Simulation summary

| formula | symmetry | case | method | result |
|---|---|---|---|---|
| NaIrO3 | Cmcm | r2SCAN structure, axes a < c < b | HSE06 | Sharvin conductance per unit area through the (001) plane 0.384 ×10¹⁵ S/m²; Sharvin conductance per unit area through the (100) plane 0.657 ×10¹⁵ S/m²; Sharvin conductance per unit area through the (010) plane 0.0308 ×10¹⁵ S/m²; Sharvin conductance per unit area through the (110) plane 0.629 ×10¹⁵ S/m²; Sharvin conductance per unit area through the (101) plane 0.669 ×10¹⁵ S/m²; Sharvin conductance per unit area through the (011) plane 0.317 ×10¹⁵ S/m² |
| [MoO₃(C₂H₄NO₂)(OH)]2- (solvent: water) | - | distorted trigonal bipyramidal, singlet, ligand bound by 1 amine N; ligand, in any protonation state: glycinate | ωB97M-V/SMD//B3LYP-D4 with no outer waters | Wiberg bond index between Mo and the amine N of the ligand 0.17; smallest Mo–O Wiberg index among the oxo groups 1.42; highest Wiberg bond index between molybdenum and an oxo oxygen 1.49; Wiberg index W_Mo–OH 0.72 |